First-principles data

r2SCAN predicts that an O atom (bonded to 2 In, 1 Ga and 1 Zn; to 1 In, 1 Ga and 1 Zn without the defect; 3.41 Å from the defect) at an O vacancy (charge 0; the missing O was bonded to 2 Ga and 1 Zn; nearest metals Zn at 1.4 Å, Ga at 1.7 Å, Ga at 2.8 Å, Ga at 3.6 Å and In at 3.7 Å) in amorphous InGaZnO4 of low density (5.24 g/cm³) (remark: such values missed their lab check; a learned potential made the glass) has a C_Q (e²qQ/h) of ¹⁷O of 1.98 MHz and an EFG asymmetry parameter η of 0.83.